First-principles data

Formula	Symmetry	System	Functional	Remark	Result
reaction W(C6H6)2(g) + 5 SiH2I2(g) → WSi2(s) + 3 SiI2(g) + 6 C2H2(g) + 3 H2(g) + 4 HI(g)	-	-	RPBE//rev-vdW-DF2	this method missed its lab check, putting depositions too far uphill	reaction energy without zero-point or thermal corrections 15.43 eV; reaction free energy ΔG(T = 200 °C, pi = 1 bar for each gas) 7.31 eV; reaction free energy ΔG(T = 300 °C, pi = 1 bar for each gas) 5.81 eV; reaction free energy ΔG(T = 400 °C, pi = 1 bar for each gas) 4.29 eV
anion fragmentation (B(CF3)3⁻ → B(CF3)2 + CF3⁻, gas phase)	-	-	ωB97M-V//ωB97X-D3(BJ)	not checked against measurements	fragmentation energy at 0 K 5.24 eV
O_i in a melt-quenched a-InGaZnO4 model, dT/dt = -3 K/ps during the quench	-	site forming a peroxide in charge state 0, one O bonded to Zn (2.05 Å) and two In (2.24 and 2.26 Å), the other to two In (2.13 and 2.17 Å)	HISS	a learned potential made the glass; not checked against measurements, and a related check on crystals missed; a single hole may be bound too weakly; one site in one model; includes a lasting rearrangement of the glass	(0/−1) CTL below the CBM 0.74 eV; (−1/−2) CTL below the CBM 2.00 eV; (0/−1) CTL above the VBM 2.85 eV; (−1/−2) CTL above the VBM 1.60 eV
dissociation of adsorbed cyclo[C(CH2CH3)CH2CH2CH2CH2CH2] into cyclo[C(CH2CH3)CH2CH2CH2CH2CH]* and H* on Ru(0001)	-	-	harmonic transition-state theory on RPBE//rev-vdW-DF2	-	log₁₀ of the forward rate constant kf (s⁻¹) at 200 °C 8.5; log₁₀ of the forward rate constant kf (s⁻¹) at 300 °C 9.3; log₁₀ of the forward rate constant kf (s⁻¹) at 400 °C 9.8; log10 of the reverse rate constant in s⁻¹ at 300 °C, per site at unit coverages 3.6
Zn-doped m-ZrO2 (P21/c), 6.25 cat% Zn, with 3.12% compensating O vacancies	-	zero stress, one Zr30Zn2O62 special quasirandom structure (SQS)	DFT-HSE06	not checked against measurements	shortest pseudocubic lattice parameter 5.158 Å; intermediate pseudocubic lattice parameter 5.181 Å; maximum pseudocubic lattice parameter 5.321 Å
adsorbed CF3COOH on the hydroxylated (-111) surface of monoclinic HfO2, with 2.3 terminal and 2.3 bridging OH groups per nm²	-	coverage 0.76 per nm², reacted: split into C2O2F3 (on Hf) and H (on O), 1 O-H bond opened	HSE06-D3//r2SCAN+rVV10	not checked against measurements; other products may be lower	ΔE_ads, reactive, from the gas phase (exothermic < 0) -2.57 eV
amorphous SiO2 bearing 4.1 OH groups per square nanometer	-	O atom (in a molecule with no bond to the surface; bonded to S; accepting an H bond from O; one of 2 alike) of intact adsorbed MeSO3H, adsorbate coverage of 0.69 per nm²	HSE06 ΔSCF on r2SCAN+rVV10 geometries	not checked against measurements; one small patch, and a learned potential made the glass; the surface is metastable, as it has a lower form	O 1s binding energy shift relative to O bonded to S in gas-phase methanesulfonic acid -0.59 eV
silicon (100)-(2×1) with a single fluorine on each dimer atom	-	etch step (*Si)SiF3 → *SiF + SiF2(g) (SiF2 leaving; once the site has reacted with 2 F2; Ge in place of one of the site's Si neighbours), surface area of 1.18 nm² per cell	transition-state theory on RPBE//r2SCAN+rVV10	r2SCAN+rVV10 missed its lab check on barriers; the products lie above the transition state	log10(k/s⁻¹) for barrier crossing at 25 °C -19.5; log10(k/s⁻¹) for barrier crossing at 250 °C -5.5; log10(k/s⁻¹) for barrier crossing at 600 °C 2.0
gas-phase reaction NH3 + cyclo[OSiH2OSiH2] → NH2SiH2OSiH2OH	-	second reactant: a molecular model of a siloxane ring of two Si; surface modeled: silica	ωB97M-V//ωB97X-D3(BJ)	not checked against measurements	enthalpy barrier at 298 K with respect to the free reactants on the singlet potential energy surface 38.1 kJ/mol
gaseous NbF5(PH3)	-	name: pentafluoro(phosphine)niobium	ωB97M-V//ωB97X-D3(BJ)	-	Nb 4d weight in the excess-electron MO of the relaxed anion 68 %; F 2p weight in the excess-electron MO of the relaxed anion 20 %; excess-electron MO fraction outside the free atoms' occupied AO shells (optimized anion) 9 %; r_rms of the extra electron's orbital in the relaxed anion 1.4 Å
Fe at the Σ9 (114)[1-10] symmetric tilt grain boundary in bcc Mo	-	one solute atom per 0.84 nm²	DFT-r2SCAN	this method missed its lab check	lowest segregation energy, referenced to a substitutional site in bulk Mo (negative values favour segregation) -0.80 eV
N4Si3	P63/m	β-Si3N4 type, pure shear stress on the (01-10) plane in the [2-1-10] direction	RPBE	not checked against measurements	shear strain (engineering) at peak stress 19.2 %